DFT results

| compound | system | method | remark | result |
|---|---|---|---|---|
| selenium-doped GaSb (F-43m) with a dopant concentration of 5.5×10²⁰ atoms/cm³ (3.12% of the antimony replaced) | neutral dopants in a periodic supercell, undoped r2SCAN+rVV10 lattice parameters | r²SCAN | the same calculation in HSE06 missed its lab check | change from spin-orbit coupling in the optical effective mass (undoped host with as many electrons in rigid bands) 1 % |
| ZnTe (F-43m) with 6.25% of the Zn atoms replaced by Li (1.1×10²¹ cm⁻³) | neutral dopants in a periodic supercell, undoped r2SCAN+rVV10 lattice parameters | r²SCAN | the same calculation in HSE06 missed its lab check | change from spin-orbit coupling in the optical effective mass (undoped host with as many holes in rigid bands) 21 % |
| 2H-MoSe2 (P63/mmc) with Cl on 6.25% of the Se sites (2.0×10²¹ cm⁻³) | bulk layered crystal, periodic array of neutral dopants, at the undoped r2SCAN+rVV10 lattice, site symmetry 3m | r²SCAN on r²SCAN+rVV10 geometries | the same calculation in HSE06 missed its lab check; another form is close in energy, and other methods may prefer it | change from spin-orbit coupling in the optical effective mass (undoped host with as many electrons in rigid bands) 2 % |
| Ia-3 In2O3 with 4.8×10²⁰ Br atoms/cm³ occupying 1.04% of the O positions | neutral dopants in a periodic supercell, undoped r2SCAN lattice parameters | r²SCAN | the same calculation in HSE06 missed its lab check | change from spin-orbit coupling in the optical effective mass (undoped host with as many electrons in rigid bands) 0.0 % |